Calculated properties

the gas-phase EI fragmentation TaCl₂I + e⁻ → [TaCl₂]⁺ + I + 2e⁻ was studied in r2SCAN-D4//ωB97X-D3(BJ) (remark: not checked against measurements; includes a large, rough spin-orbit shift; a ground state's spin is unsure), where its thermochemical threshold energy at 0 K equals 11.07 eV. Within optB88-vdW//rev-vdW-DF2, the reaction HCHO* → HCO* + H* on Si-terminated IrSi(011) (axes b < a < c) (remark: not checked against measurements) is found to have a reaction energy (each species adsorbed separately) of 0.21 eV. Within ωB97M-V//ωB97X-D3(BJ), the gas-phase dissociation CF2ICF2I⁻ (in loosely held pieces) → CF2I⁻ + CF2I (parent molecule: tetrafluoro-1,2-diiodoethane) (remark: not checked against measurements) is found to have a dissociation energy at 0 K of 3.14 eV. TiBr4 adsorbed on a-SiO₂ (4.1 OH/nm²) (1.45 nm² cell) was studied in optB88-vdW//r2SCAN+rVV10 (remark: not checked against measurements; one patch of a glass that a learned potential made; the reference surface relaxed to a lower form; the slab has a lower form), where its molecular adsorption energy (negative if bound) equals -0.76 eV. rutile-type TiO₂ ((100) film at +1% biaxial strain, space group Pnn2, the ideal rutile cell's axes) was studied in GGA-PBEsol (remark: not checked against measurements), where its lattice constant a equals 4.540 Å, its lattice constant b equals 4.639 Å, its lattice constant c equals 2.969 Å and its volume per formula unit equals 31.26 Å³. Within rev-vdW-DF2 on r2SCAN+rVV10 geometries, a single HCl molecule on suspended graphene with one H-terminated nanopore (one six-atom ring missing, one H on each of 6 rim atoms) (remark: r2SCAN+rVV10 missed its lab check on the few such cases measured) is found to have an adsorption energy (in its physisorption well, negative if bound) of -0.231 eV. Cobalt on the hafnium site in monoclinic hafnium dioxide (net spin 3 μB at charge +2 and 2 μB at charge +1, in a metastable form at charge +1) was studied in r²SCAN (remark: the same atoms are lower as another defect; the spin is unsure; one charge would lose its carrier to a band; the host itself traps this carrier about as well; this method missed its lab check), where its transition level above valence band (+2/+1) equals -0.01 eV and its transition level below conduction band (+2/+1) equals 4.60 eV. Within PBEsol + dilute-defect thermodynamics, a vacant aluminum site in tetragonal tantalum trialuminide in I4/mmm, #139 (site of multiplicity 4 and symmetry -4m2, D022 structure) (remark: the same calculation in r2SCAN missed its lab check on diffusion in compounds) is found to have an effective (Arrhenius) formation energy at 300 °C (stoichiometric crystal) of 2.05 eV, an effective (Arrhenius) formation energy at 300 °C (0.2 at.% excess Al) of 2.48 eV and an effective (Arrhenius) formation energy at 300 °C (0.2 at.% excess Ta) of 1.73 eV. Within PBEsol (partly with r2SCAN force constants) + T-matrix and Boltzmann transport, silver on the carbon site in 4H-carborundum (4H polytype, hexagonal (h) C site, charge +3, no free-carrier scattering, averaged over directions) (remark: the same calculation in r2SCAN missed its lab check on dopants that give free carriers; the defect's scattering is probably a little low; from a small supercell, whose images affect the defect strongly) is found to have a lattice thermal conductivity at 300 K (1e17 defects/cm³) of 421 W/(m K), a lattice thermal conductivity at 300 K (1e18 defects/cm³) of 402 W/(m K), a lattice thermal conductivity at 300 K (1e19 defects/cm³) of 327 W/(m K) and a lattice thermal conductivity at 300 K (1e20 defects/cm³) of 142 W/(m K). Within scalar-relativistic r2SCAN, an isolated pair of neutral Pd and Lu atoms (lowest electronic state found, head-on collision, by centre-of-mass energy) (remark: not checked against measurements) is found to have a distance of closest approach (at 1 eV) of 1.769 Å, a distance of closest approach (at 3 eV) of 1.708 Å, a distance of closest approach (at 10 eV) of 1.575 Å, a distance of closest approach (at 30 eV) of 1.395 Å, a distance of closest approach (at 100 eV) of 1.157 Å and a distance of closest approach (at 300 eV) of 0.938 Å. Within transition-state theory on rev-vdW-DF2//r2SCAN+rVV10, the reaction C2H5O* + H2 → EtOH + H* at a full inhibitor layer of ethanol (bound by EtOH → C2H5O* + ½ H2; 6.7 per nm²) on clean W(110) (1.48 nm² cell, gas at 10 Pa) (remark: r2SCAN+rVV10 missed its lab check on layers' densities and losses; a barrierless path may exist; the saddle may be that of another motion) is found to have a log10 of the reverse rate constant in s⁻¹ (250 °C) of 11.7 and a log10 of the reaction probability per collision (250 °C) of -6.5. An O atom (of a hydroxyl; neighbours Zn at 1.99 Å (which has 4 O), In at 2.16 Å (6 O), In at 2.51 Å (6 O); H at 0.971 Å; 0.97 Å from the defect) at interstitial H (charge +1; as a hydroxyl; nearest metals Zn at 2.3 Å, In at 2.5 Å, Zn at 2.6 Å, In at 2.6 Å and In at 2.8 Å) in In-Ga-Zn oxide (amorphous, 2:2:1 metal atomic ratio) was studied in r²SCAN (remark: not checked against measurements; a learned potential made the glass; without the cell's charged background, about 0.2 eV higher per unit of positive charge; with the core hole its sign may differ), where its initial-state O 1s binding-energy shift (relative to its element's mean in the defect-free film) equals 0.59 eV and its initial-state O 1s binding-energy shift (relative to the same atom without the defect) equals 1.14 eV. Boron at a substitutional site next to sodium at an interstitial site in diamond cubic elemental silicon in Fd3̄m, #227 (charge 0, C3v symmetry) was studied in r²SCAN, where its bond length B-Si (the shortest at the defect, 64-site cell, one k-point) equals 2.071 Å, its bond length Na-B (at the defect, 64-site cell, one k-point) equals 2.356 Å and its net spin moment equals 0 μB. Within r²SCAN, wurtzite aluminium nitride is found to have a highest phonon frequency of 27.7 THz, a direction-averaged slow transverse sound speed of 6.13 km/s, a direction-averaged fast transverse sound speed of 6.42 km/s and a direction-averaged longitudinal sound speed of 11.0 km/s. Within transition-state theory on HSE06-D3(BJ)//r2SCAN+rVV10, the reaction [C2H3O2]* + MoO2Cl2 → Cl* + [C2H3O2]MoO2Cl* at a full inhibitor layer of acetic acid (bound by AcOH + OH* → C2H3O2* + H2O; 3.9 per nm²) on a-Ta₂O₅ (4.7 OH/nm²) (1.27 nm² cell, gas at 10 Pa) (remark: not checked against measurements; a lower path may exist; from a constrained structure, not a true saddle; one patch of a glass that a learned potential made; the reference layer relaxed to a lower form; the slab has a lower form; the top may be a constrained point on the way into the layer; with estimated vibrations) is found to have a Arrhenius activation energy of the reaction from the adsorbed state (400 °C) of 0.70 eV, a log10 of the rate constant of the reaction from the adsorbed state in s⁻¹ (400 °C) of 8.3 and a log10 of the forward rate per site in s⁻¹, ignoring the reverse reaction (400 °C) of 3.8. Within r2SCAN + Landauer transport, hcp Ru asymmetric 64° GB (8 9̄ 1 12)/(3 2 5̄ 1̄8) with interstitial O (site ranked 82 of 159 from the most stable by a learned potential, 0.8 solute atoms per nm²) (remark: this method missed its lab check on pure metals' clean boundaries) is found to have a specific resistance added to the clean boundary's of 0.025 fΩ m², a specific resistance of 0.716 fΩ m², a mean electron reflection probability (incident from the (8 -9 1 12) grain) of 54.4 %, a mean electron reflection probability (incident from the (3 2 -5 -18) grain) of 56.2 % and a Landauer conductance per area of 0.7719 ×10¹⁵ S/m². A random distribution of aluminum vacancies in cubic AlMo₃ in Pm3̄n, #223 (6.2 per 100 lattice sites, or 25% of the Al sites) was studied in GGA-PBEsol, where its typical distance from Al to the nearest Al equals 4.17 Å, its typical distance from Al to the nearest Mo equals 2.71 Å and its typical distance from Mo to the nearest Mo equals 2.42 Å. Cr single atom on free-standing 1L h-BN with a four-atom vacancy cluster (one N plus three neighbours) terminated by 6 H, one per rim atom was studied in RPBE on r2SCAN+rVV10 geometries (remark: the same calculation in r2SCAN+rVV10 missed its lab check), where its binding energy (at its deepest site, against the free atom, positive if bound) equals -0.10 eV, its energy relative to the free atom (at the transition state for passing through) equals 1.27 eV, its energy relative to an adatom on the pristine sheet (at its deepest site) equals -0.03 eV and its energy relative to an adatom on the pristine sheet (at the transition state for passing through) equals 1.14 eV. Within RPBE//rev-vdW-DF2, MoO(OH)Cl₂* → MoOCl₂* + OH* on Mo(110) (remark: the saddle has no imaginary mode on a rigid slab; further bonds break past the saddle) is found to have an activation barrier from the adsorbed reactant of 0.27 eV. an isolated pair of neutral Rh and Pt atoms (lowest electronic state found, spin-unrestricted) was studied in scalar-relativistic LDA (remark: unlike r2SCAN's), where its net number of unpaired spins (0.6 Å apart) equals 1, its net number of unpaired spins (0.7 Å apart) equals 1 and its net number of unpaired spins (1.3 Å apart) equals 1. Within ωB97M-V//ωB97X-D3(BJ), gaseous SeO2F (name: fluorodioxoselenium) is found to have an adiabatic electron affinity of 4.41 eV. Within GGA-PBEsol, carbon atoms randomly occupying nitrogen lattice sites in cubic zirconium mononitride in Fm3̄m, #225 (12.0 per 100 lattice sites, or 24% of the N sites) is found to have a root-mean-square displacement of the atoms from their lattice sites of 0.02 Å and a largest principal strain against the perfect crystal at equal volume (in any cell, uncertain by up to 2 points) of 0.2 %. Within PBEsol on HSE06 geometries, fluorine on the oxygen site in zircon-type hafnium orthosilicate (charge 0, spin 1/2, about Cs symmetry, nucleus: O with 1 Si at 1.61 Å and 2 Hf at 2.17 Å, 1.61 Å from the atom with the most spin) (remark: this charge is never the stable one; the sign means little, as η is near 1) is found to have a quadrupole coupling eQVzz/h of ¹⁷O of 2.51 MHz. An O atom (bonded to 2 In and 2 Ga at 1.86 to 2.29 Å) in In-Ga-Zn oxide (amorphous, 4:1:1 metal atomic ratio) (defect-free, quenched sample 1) was studied in LAK on r2SCAN geometries (remark: such values missed their lab check; a learned potential made the glass), where its quadrupole coupling C_Q of ¹⁷O equals -2.36 MHz.